DFT results

Compound  Symmetry  System  Theory  Remark  Magnetic moment [μ_B/atom]
La2PuB6C3  R-3m  -  SOGGA  not the ground state  0.4
orthorhombic MnV2Ti  Immm, no. 71  (100) surface plane, 5.8 Å film  r2SCAN  doubtful  0.8
tetragonal Mn2BaGe2  I4/mmm, no. 139  (100) surface plane, 4.0 Å film  PBEsol  -  1.3
monoclinic Pt4Pd4Fe  C2/m, no. 12  -  optB86b-vdW  -  0.5
TiCo2Si  -  (110) film, about 8 Å thick, with Rh for the outermost Co  PBEsol  doubtful  0.2
Fe2PdNi2  P4/mbm  (100) surface, 6.7 Å film  r2SCAN  -  1.6
hexagonal samarium sesquioxide  P-3m1, no. 164  (0001) surface plane, 5.8 Å film  PBEsol+SOC  -  2.0
tetragonal Er2Mg  I4/mmm, no. 139  -  LDA+U  -  1.5
rhombohedral Eu2PI  R-3m, no. 166  -  HSE06  -  3.5
Co5Pt4  I4/mmm  (100) surface, 7.8 Å film  HSE06  doubtful: the cells may be in different spin or electronic states, so their differences needn't come from the stated change  1.4
orthorhombic BiFe2SbO8  Immm, no. 71  -  PBEsol  not the ground state  0.4
monoclinic ReMo4S9Te  Cm, no. 8  -  rVV10  -  0.0